Computed values

barium molybdate [I4₁/amd, no. 141] | r2SCAN meta-GGA | crystal density: 4.30 g/cm³ | energy above the convex hull of competing phases: 35 meV atom⁻¹ | atomization energy per atom: 5.90 eV/atom [expt.: BaMoO4 (I41/a): density 4.975 g/cm³ (298 K)]
HfTa11C6 [P-3m1] | r2SCAN meta-GGA | crystal density: 14.79 g/cm³ | energy above the convex hull of competing phases: 8 meV atom⁻¹ | atomization energy per atom: 8.45 eV/atom | total DOS at the Fermi energy: 0.17 per eV per atom
AgZn₂AuO₄ [C2/m, no. 12], (201̄) face | r2SCAN meta-GGA (remark: may be polar) | γ_surf: 0.99 J/m2
Hf₂Ni [I4/mcm, no. 140], (310) face, no spin | r2SCAN meta-GGA | γ_surf: 2.08 J/m2
α-PbO2-type germanium oxide [Pbcn, no. 60] | r2SCAN meta-GGA | crystal density: 6.35 g/cm³ | energy above the convex hull of competing phases: 36 meV atom⁻¹ | atomization energy per atom: 4.97 eV/atom [expt.: GeO2 (phase not stated): density 4.25 g/cm³, cohesive energy 5.01 eV per atom (heats of formation)]
HfSn₃O₈ [Cmmm, no. 65], (110) face | r2SCAN meta-GGA | γ_surf: 1.48 J/m2
Rb₂Ba₂O [P6₃/mmc, no. 194] | r2SCAN meta-GGA (remark: the magnetic order is undecided) | maximum atomic magnetic moment μ_max: 0.05 μB | Js: 0.00 T | spin polarization ratio at the Fermi energy (absolute value): 1 %
Ir₃AlSi₃ [P4₁2₁2, no. 92] | HSE06 hybrid DFT | theoretical band-gap energy: 0.66 eV
Ti₅C₄H [P3m1, no. 156] | r2SCAN meta-GGA | λ × mean-squared phonon energy from r2SCAN (SOC correction included, if any): 1028 meV² | logarithmic average phonon frequency ω_log: 45.2 meV
AcMg2Cd4 [I4/mmm] | r2SCAN meta-GGA | theoretical band-gap energy: 0.00 eV
SrNb₂N₄ [P2₁/c, no. 14] | HSE06 hybrid DFT | theoretical band-gap energy: 3.39 eV
LuMg₂S₃ [P3̄m1, no. 164], (101̄2) face | r2SCAN+rVV10 | E_vac − EF: 2.27 eV